{"compound": "the reaction MoCp(CO)2(NO)(g) + 17/18 O3(g) → Mo(s) + 5/6 CpH(g) + 2 CO2(g) + 5/6 CO(g) + NO(g)", "method": "r2SCAN+rVV10//rev-vdW-DF2", "remark": "this method missed its lab check, putting depositions too far uphill", "electronic energy of reaction [eV]": -4.88, "free energy of reaction, ΔGr, at 200 °C and a partial pressure of 1 bar for each gas [eV]": -6.75, "free energy of reaction, ΔGr, at 300 °C and a partial pressure of 1 bar for each gas [eV]": -7.12, "free energy of reaction, ΔGr, at 400 °C and a partial pressure of 1 bar for each gas [eV]": -7.48}